Calculated properties

cubic yttrium sesquioxide (Ia-3), Al–N defect pair (Al_Y–N_O), charge +2, spin 1/2, on the Y site with 6 O at a mean 2.28 Å, about C1 symmetry, nucleus: Y with 6 O at 2.19 to 2.44 Å, 3.35 Å from the atom with the most spin
functional: HSE06
remark: the isotropic part lacks core polarization
smallest-magnitude principal component of A(⁸⁹Y): -4.98 MHz
⁸⁹Y HFC principal value (middle in magnitude): -5.04 MHz
largest-magnitude principal value of the ⁸⁹Y hyperfine tensor: -7.49 MHz